{"formula": "Co₄Pd₃Ni₃", "sg": "No. 156", "xc": "HISS", "theoretical band gap [eV]": 0.00}
{"formula": "MgMn₄S₃Se₂", "sg": "No. 160", "case": "same cell size and shape as MgCd₄S₃Se₂", "xc": "DFT-PBEsol", "elastic constant C44 [GPa]": 15.54, "largest spin moment on one atom [μB]": 4.476, "Poisson's ratio (Hill average)": 0.292, "longitudinal speed of sound in a polycrystal [km/s]": 4.324, "transverse speed of sound in a polycrystal [km/s]": 2.343, "elastic Debye temperature [K]": 264.2}
{"formula": "MnGe", "sg": "P213", "case": "spins parallel", "xc": "DFT-r2SCAN", "remark": "doubtful", "volume [Å³ per atom]": 13.8}
{"formula": "NaRuFeP₂", "sg": "No. 119", "xc": "DFT-r2SCAN", "density [g/cm³]": 5.530, "mean distance to the nearest neighbour [Å]": 2.411, "lattice constant a [Å]": 3.902, "lattice constant c [Å]": 9.539, "mean distance from the Na site to its 16 nearest neighbours [Å]": 3.055}
{"formula": "Ni₁₂MgSi₃", "sg": "No. 123", "xc": "DFT-HSE06", "theoretical band gap [eV]": 0.00}
{"formula": "urea (CH₄N₂O)", "case": "P = 1 GPa", "xc": "MGGAC", "mean electron effective mass [electron masses]": 0.75}
{"formula": "LuCo₂Ni", "sg": "No. 123", "xc": "DFT-r2SCAN", "remark": "doubtful: it relaxed to a cell whose proportions differ from the given one's by over 8%", "volume [Å³ per atom]": 13.9}
{"formula": "SrMg₅", "sg": "No. 191", "xc": "BLYP", "bulk modulus [GPa]": 28}
{"formula": "Fe₂TlTe₃", "sg": "No. 63", "case": "parallel spin alignment", "xc": "AM05", "density of states within about 0.4 eV of the Fermi level [states/eV per atom]": 0.808, "spin polarisation near the Fermi level [%]": -6.40, "largest spin moment on one atom [μB]": 1.733}
{"formula": "Mn₃In₂Si", "sg": "No. 65", "xc": "r2SCAN+rVV10", "remark": "doubtful: the cells may differ in a second way, such as a distortion that only some of them made, so their differences needn't come from the stated change", "largest spin moment on one atom [μB]": 3.234}
{"formula": "K2TiN2", "sg": "P-3m1", "xc": "HISS", "volume [Å³ per atom]": 18.5}
{"formula": "Sn₃SeTe₂", "sg": "No. 139", "case": "ε_[001] = +0.5%, uniaxial", "xc": "PET-MAD-S 1.6 (machine-learned potential)", "energy relative to the unstrained cell [meV/atom]": 0.251, "uniaxial stress, positive in tension [GPa]": 0.509}
{"formula": "HgGeSe", "sg": "No. 31", "case": "+2.4% biaxial strain parallel to (001)", "xc": "DFT (LDA)", "volume [Å³ per atom]": 24.8}
{"formula": "BaFeCoP2", "sg": "C2", "xc": "DFT-r2SCAN", "formation energy [eV per atom]": -0.82}
{"formula": "YScPt₂", "sg": "No. 123", "xc": "DFT-r2SCAN", "elastic Debye temperature [K]": 238.6}
{"formula": "Ta₃B₂", "sg": "No. 127", "xc": "DFT-PBEsol", "volume [Å³ per atom]": 12.4}
{"formula": "TiMn₂", "sg": "No. 227", "case": "↑↑↓↓", "xc": "SCAN+rVV10", "net magnetic moment [μB per atom]": 0.00}
{"formula": "CdSbSe₂I", "sg": "No. 12", "xc": "SevenNet-0 (machine-learned potential)", "formation energy [eV per atom]": -0.46}
{"formula": "Mn₂Fe₃Tl₄", "sg": "No. 164", "case": "P = 12 GPa", "xc": "DFT-HSE06", "density of states within about 0.2 eV of the Fermi level [states/eV per atom]": 0.301, "spin polarisation near the Fermi level [%]": -20.72, "largest spin moment on one atom [μB]": 4.086}
{"formula": "Sc2In3YN6", "sg": "P3m1", "xc": "DFT (LDA)", "formation energy [eV per atom]": -1.32}
{"formula": "ScAl₃BN₅", "sg": "No. 8", "xc": "DFT-PBEsol", "hole mass (harmonic mean over directions) [m_e]": 1.645}
{"formula": "Gd₂HfN₂S₂", "sg": "No. 139", "xc": "PBEsol+SOC", "largest spin moment on one atom [μB]": 6.718, "largest orbital moment on one atom, in size [μB]": 0.040}
{"formula": "GaTaO₄", "sg": "No. 1", "xc": "PET-MAD-S 1.6+D3(BJ) (machine-learned potential)", "volume [Å³ per atom]": 12.5}
{"formula": "Ti3Te", "sg": "Pm-3n", "case": "+1% uniaxial strain along [001]", "xc": "PBEsol+DMFT", "theoretical band gap [eV]": 0.00}
{"formula": "FeCoPdNi", "sg": "No. 10", "case": "+0.5% biaxial strain parallel to (001)", "xc": "EAM (force field)", "energy relative to the unstrained cell [meV/atom]": 0.566, "mean in-plane stress, positive in tension [GPa]": 1.446}
{"formula": "Ag2GeS3", "sg": "Cm", "xc": "WC", "density of states within about 0.4 eV of the Fermi level [states/eV per atom]": 0.387}
{"formula": "KTlO", "sg": "No. 12", "case": "+1.6% strain along [100], no Poisson relaxation", "xc": "evGW@r2SCAN", "theoretical smallest direct gap [eV]": 3.088}
{"formula": "Ta₃VMn₄Co₈", "sg": "No. 221", "xc": "AM05", "net magnetic moment [μB per atom]": 1.43}
{"formula": "ZnAu₂Ga", "sg": "No. 194", "xc": "DFT-r2SCAN", "theoretical band gap [eV]": 0.00}
{"formula": "Hf4GaO8", "sg": "F-43m", "xc": "TPSS", "density of states within about 0.4 eV of the Fermi level [states/eV per atom]": 0.230}
{"formula": "Au9Li2Cu", "sg": "Cmmm", "xc": "DFT-PBEsol", "bulk modulus [GPa]": 131}
{"formula": "SnSTe", "sg": "No. 216", "xc": "DFT-r2SCAN", "volume [Å³ per atom]": 29.3}